DFT results

compound, space group, system, theory, result
CrAs2, #58, up-up-down-down antiferromagnetic order, TM, DOS within ~0.4 eV of EF 0.369 states/eV per atom; largest atomic spin magnetic moment 1.885 Bohr magnetons; ΔE relative to the FM-initialised state 33.60 meV per Cr atom
NiTi austenite, -, under 16 GPa pressure, r²SCAN, reflectivity R(λ = 589 nm) 25.23 %; extinction coefficient κ (λ = 589 nm) 1.264; real refractive index (193 nm) 0.749; extinction coefficient κ (λ = 193 nm) 2.493
V7Rh, Im-3m, -, PET-OMAD-S (machine-learned potential), bulk modulus K 192 GPa
MgCdS2, P3m1, -, HSE, effective mass of electrons 0.22 m_0